DFT results

According to GGA-PBEsol, the band of the O-H stretch of weakly hydrogen-bonded OH bonded to Si (one mode per cell) at the reacting site after the step O-H* + HfCp(NMe2)3 → O-Hf(C5H5)(NMe2)2* + HNMe2 on OH-terminated α-cristobalite SiO2(101) with 4.9 single Si-OH groups per nm² (1.6 nm² cell) (remark: not checked against measurements; the product may have lower forms) has an infrared intensity (per cell, field normal to the surface) of 0.1 km/mol.